Zn7Be5Si6O24 (P1); HSE06; formation energy -2.5 eV per atom